Calculated properties

HSE06 gives Sb on the Se site (SbSe) in Ga2 Se2 Sr1 Te2 (space group Cccm) (1 of 8 replaced) (remark: doubtful: it includes the strain energy of another functional's geometry) a substitutional energy of 2.28 eV.
vdW-DF3-opt2 predicts that Sb on the As site (SbAs) in As1 I1 Te1 (space group C2/m) (1 of 12 replaced) (remark: doubtful: it includes the strain energy of another functional's geometry) has a substitutional energy of -0.29 eV.
PBEsol predicts that W substituting for V (site 2 of 4) in Nb3V8Al (space group P3m1) (1 in 24) has a substitutional energy of 0.07 eV.
SevenNet-0 (machine-learned potential) gives S on the P site (SP) in Na2 P1 Se3 (space group Cmce) (1 of 4 replaced) a substitutional energy of 1.35 eV.
SevenNet-l3i5+D3(BJ) (machine-learned potential) predicts that F on the O site (FO) in Li6UO6 (hexalithium uranate) (space group R-3m) (1 of 24 replaced) has a substitutional energy of -1.16 eV.
PET-MAD-S 1.6 (machine-learned potential) predicts that Sb on the Te site (SbTe) (site 1 of 2) in S1 Te3 Zn4 (space group Amm2) (1 of 12 replaced) has a substitutional energy of 1.39 eV.
HSE06 predicts that Co on the Be site (CoBe) in zinc blende beryllium selenide (space group F-43m) (1 of 16 replaced) has a substitutional energy of 0.54 eV.
optB88-vdW gives Nb on the Zr site (NbZr) (site 1 of 3) in S1 Se5 Zr3 (space group P3m1) (1 of 12 replaced) (remark: doubtful: it includes the strain energy of another functional's geometry) a substitutional energy of 2.26 eV.
HSE06+D3(BJ) predicts that vanadium on the Nb site (site 1 of 2) in Hf2 Nb2 S10 Zr1 (space group P3m1) (1 of 6 replaced) (remark: doubtful: it includes the strain energy of another functional's geometry) has a substitutional energy of -0.51 eV.
r2SCAN predicts that Cr substituting for V in Cs2VF6 (space group Fm-3m) (1 in 4) (remark: doubtful: the run may have ended in a false, metastable or unconverged electronic or spin state) has a substitutional energy of 0.59 eV.
r²SCAN+rVV10 gives Si substituting for P in GaAl5PAs5 (space group Pmm2) (1 in 4) a substitutional energy of 2.37 eV.
PBEsol gives Zr on the vanadium site (Zr_V) in A15 V3Pt (1 of 24 replaced) a substitutional energy of 0.37 eV.
r2SCAN predicts that Bi on the Pd site (BiPd) in F6 Pd1 Sn1 (space group P-31c) (1 of 6 replaced) (remark: doubtful) has a substitutional energy of -4.89 eV.
PBEsol predicts that Bi on the Si site (BiSi) (4-fold site) in C1 Ge3 Si3 Sn1 (space group Amm2) (1 of 12 replaced) has a substitutional energy of -0.16 eV.
rev-vdW-DF2 gives Au on the Ti site (AuTi) in 1T-titanium(IV) telluride (1 of 9 replaced) a substitutional energy of 2.77 eV.
SOGGA11 predicts that Ga on the Hg site (GaHg) in C2 Hg1 I1 K1 N2 (space group Cmcm) (1 of 6 replaced) (remark: doubtful: it includes the strain energy of another functional's geometry) has a substitutional energy of 0.55 eV.
MACE-MPA-0 (machine-learned potential) gives Sn on the Al site (SnAl) (site 2 of 2) in Al3 As7 Ga4 (space group P1) (1 of 6 replaced) a substitutional energy of 1.11 eV.
MACE-MPA-0 (machine-learned potential) predicts that Hg substituting for Ga in L12 Fe3Ga (space group Pm-3m) (1 in 8) has a substitutional energy of 2.00 eV.
r²SCAN+SOC predicts that Sn on the In site (SnIn) in Cu5 In1 (space group P-62m) (1 of 6 replaced) (remark: doubtful: it includes the strain energy of another functional's geometry) has a substitutional energy of 0.22 eV.
optB88-vdW gives Ge on the Al site (GeAl) (site 2 of 3) in Al3 Ga1 In1 P5 (space group P1) (1 of 12 replaced) (remark: doubtful: it includes the strain energy of another functional's geometry) a substitutional energy of 2.31 eV.
HSE06 gives Pt on the Au site (PtAu) (site 1 of 3) in Al3 Au4 La2 Si1 (space group P-4m2) (1 of 16 replaced) a substitutional energy of -0.95 eV.
HSE06+D3(BJ) gives As substituting for Te (site 2 of 3) in HfZrSeTe3 (space group Cm) (1 in 18) (remark: doubtful: it includes the strain energy of another functional's geometry) a substitutional energy of 0.94 eV.
r2SCAN gives vanadium on the Si site in reidite (zirconium orthosilicate) (1 of 4 replaced) a substitutional energy of 1.27 eV.
r2SCAN predicts that Se on the Pb site (SePb) (site 1 of 2) in Pb3O4 (lead tetroxide) (space group Pbam) (1 of 12 replaced) has a substitutional energy of 1.45 eV.